Computed values

We ran DD-PBE0 on H_i in a-In-Al-O (In:Al = 2:1) (remark: a learned potential made the glass; not checked against measurements; some of its traps are shallow in r2SCAN, and may ionise in a larger cell) and found that its standard deviation over sites of the energy as a hydroxyl beside two trapped electrons less that as a hydride (charge -1) is 0.48 eV.